Computed values

amorphous HfO2 surface bearing 6.7 OH groups per nm², inhibitor layer of (3-aminopropyl)triethoxysilane (bound by APTES + H* → SiC7H18NO2* + C2H6O), 1.19 nm² of surface per supercell; ωB97M-V//r2SCAN+rVV10 (remark: r2SCAN+rVV10 missed its lab check on layers' densities and losses; one patch of a glass that a learned potential made); reaction energy per added molecule (from 0 to 0.8 per nm²): -1.96 eV
amorphous SiO2 surface bearing 4.1 OH groups per nm², reaction O-[C6H15Si]* + HfCl4 → O-HfCl3* + [C6H15Si]Cl at a full inhibitor layer of (tert-butyl)(dimethylamino)dimethylsilane (bound by SiMe2(tBu)(NMe2) + H* → SiC6H15* + C2H7N; 2.1 per nm²), 1.45 nm² supercell, gas pressure 10 Pa; transition-state theory on r2SCAN+rVV10 (remark: not checked against measurements; one patch of a glass that a learned potential made; the slab has a lower form; with estimated vibrations); log10 of the net rate per site in s⁻¹, ignoring competing reactions (150 °C): -20.1; log10 of the net rate per site in s⁻¹, ignoring competing reactions (250 °C): -16.4; log10 of the net rate per site in s⁻¹, ignoring competing reactions (350 °C): -13.9
clean Cu(111) surface, H2O adsorbed on a full inhibitor layer of diethyl sulfide (bound by Et2S → C4H9S* + ½ H2; 2.7 per nm²), 1.48 nm² of surface per supercell; transition-state theory on r2SCAN+rVV10 (remark: this method missed its lab check on layers' densities and losses); Arrhenius activation energy of molecular desorption (250 °C): 0.33 eV; log10 of the prefactor of molecular desorption in s⁻¹ (250 °C): 15.2; log10 of the rate constant of molecular desorption in s⁻¹ (150 °C): 11.2; log10 of the rate constant of molecular desorption in s⁻¹ (250 °C): 12.0; log10 of the rate constant of molecular desorption in s⁻¹ (350 °C): 12.5; log10 of the rate constant of molecular desorption in s⁻¹ (450 °C): 12.8
clean W(110) surface, reaction WOCl4 → WOCl3* + Cl* at a full inhibitor layer of (dimethylamino)trimethylsilane (bound by SiMe3(NMe2) → SiC5H14N* + ½ H2; 2.0 per nm²), less one molecule per cell,, 1.48 nm² supercell, gas pressure 10 Pa; transition-state theory on optB88-vdW//r2SCAN+rVV10 (remark: not checked against measurements; an upper limit; with estimated vibrations); log10 of the net rate per site in s⁻¹, ignoring competing reactions (250 °C): 4.1; log10 of the net rate per site in s⁻¹, ignoring competing reactions (400 °C): 4.0; log10 of the net rate per site in s⁻¹, ignoring competing reactions (550 °C): 4.0
bare TiN(100) surface, full inhibitor layer of benzoic acid (bound by PhCOOH → C7H5O2* + ½ H2), A = 1.78 nm², θ = 5.6 molecules nm⁻²; r2SCAN+rVV10 (remark: its electronic state is in doubt); mean length of the O-Ti bonds to the surface: 2.05 Å; mean Bader charge of a molecule's largest adsorbed fragment: -0.70 e; change in the cell's dipole moment from the uninhibited surface (positive if its positive end points outward): 0.16 e Å
ruthenium (0001) surface with an ordered (2×2) oxygen adlayer in hcp hollows at 1/4 monolayer coverage, reaction Ru(EtCp)2 → C14H17Ru* + H* (by C-H scission, on the surface's metal atoms; Ru(EtCp)2 = bis(ethylcyclopentadienyl)ruthenium) at a full inhibitor layer of aniline (bound by aniline → C6H6N* + ½ H2; 4.0 per nm²), less one molecule per cell,, 1.76 nm² supercell, gas pressure 10 Pa; transition-state theory on r2SCAN+rVV10 (remark: not checked against measurements; assumes that the H is carried off; with estimated vibrations); log10 of the net rate per site in s⁻¹, ignoring competing reactions (150 °C): -1.8; log10 of the net rate per site in s⁻¹, ignoring competing reactions (250 °C): -1.5; log10 of the net rate per site in s⁻¹, ignoring competing reactions (350 °C): -1.3